First-principles data

[HSE] In₂C₄As₂N₂H₁₆Se₇ (C2/c, No. 15): computed lowest direct bandgap = 3.11 eV
[r²SCAN] NaScS₂ (R3̄m, No. 166): computed lowest direct bandgap = 2.82 eV